Calculated properties

## VCrFe intermetallic in P4/nmm, (100) slab, 5.7-Å-thick slab
DFT-PBEsol results
remark: doubtful
electron work function: 4.02 eV

## Hf2Zr2NbS10 in P-3m1, neutral S-on-Zr antisite, 45-atom cell
optB88-vdW results
electronic DOS in a window of about ±0.4 eV centered on the Fermi energy: 0.195 states/eV per atom